HSE predicts that the (11-20) surface of LiCrSe2 in R-3m (11.0 Å film) has an ionization potential (IP) of 5.5 eV.
LDA predicts that BaCu2Te2 (0 1 0) in Pnma, No. 62 (4.4 Å thick layer) has an ionization potential (IP) of 4.0 eV.
r2SCAN+D3(BJ) predicts that a nanosheet of YbOBr in P4/nmm, No. 129 (layer count 2) (remark: 4f levels left out) has an ionization potential (IP) of 7.5 eV.
r²SCAN predicts that the (11-20) surface of InB3N4 in P3m1 (6.9 Å film) has an ionization potential (IP) of 5.0 eV.
HSE03 predicts that the (11-20) surface of Al5P2Sb3 in R3m (6.2 Å film) has an ionization potential (IP) of 5.4 eV.
MS0 predicts that Sc3InGaN5 (0 1 0) in Imm2, No. 44 (9.0 Å thick layer) has an ionization potential (IP) of 4.1 eV.
HSE predicts that Fr2TeS2 (1 1 0) in Cmc21, No. 36 (6.4 Å thick layer) has an ionization potential (IP) of 3.8 eV.
HSEsol predicts that BaCaZnAs2 (1 1 0) in Cmc21, No. 36 (8.4 Å thick layer) has an ionization potential (IP) of 3.4 eV.